When BePb3S4 (space group I-42m) is calculated with vdW-DF2, the formation energy is -0.67 eV per atom. We ran PET-MAD-S 1.6 (machine-learned potential) on Hf₂RhZn₃ (space group P4mm) and found that its lowest optical phonon at the zone centre (negative if imaginary) is 66.53 cm⁻¹. When LiTiPt₆ (space group P4/mmm) is calculated with PET-OMat-S (machine-learned potential), the shear modulus (Hill average) is 96.19 GPa, the Young's modulus (Hill average) is 248.7 GPa, the elastic constant C11 is 294.9 GPa, the elastic constant C12 is 150.1 GPa, the elastic constant C13 is 154.7 GPa and the elastic constant C33 is 293.8 GPa. When Ta5Ru (space group C2/m) (-0.5% biaxial strain in the (001) plane) is calculated with r2SCAN meta-GGA, the volume is 17.1 Å³ per atom. We ran DFT (PBEsol) on TiCo₅ (space group Cm) (-0.75% biaxial strain in the (010) plane) and found that its lattice constant a is 9.047 Å, its lattice constant b is 2.564 Å, its lattice constant c is 5.827 Å, its density is 8.723 g/cm³, its mean distance to the nearest neighbour is 2.407 Å and its shortest distance from Ti to its first shell of neighbours is 2.437 Å. We ran r2SCAN meta-GGA on PtAuBi2 (space group P-3m1) and found that its volume is 24.5 Å³ per atom. When Ba3SrNb2O9 (space group P-3m1) is calculated with DD-r2SCANH, the calculated smallest direct gap is 5.287 eV. When ordered WPbS₂.₅Se₁.₅ (space group P3m1) (at 1.5 GPa) is calculated with HSE06 hybrid DFT, the density of states within about 0.4 eV of the Fermi level is 0.250 states/eV per atom. When SrLi₂O₂ (space group I4₁/amd) is calculated with GW (G0W0 from r2SCAN), the calculated band gap is 5.06 eV. When Ti₃IrCo₂ (space group P-3m1) is calculated with MACE-MPA-0 (machine-learned potential) (remark: without LO-TO splitting), the highest zone-center phonon is 264 cm⁻¹. When Ca₃RhCu (space group P2₁/m) (+1.6% biaxial strain in the (100) plane) is calculated with r2SCAN meta-GGA, the volume is 25.1 Å³ per atom. When CaAl₂Sb (space group P4/mmm) (on the lattice of CaIn2Sb) is calculated with r2SCAN+SOC, the density of states within about 0.2 eV of the Fermi level is 0.444 states/eV per atom.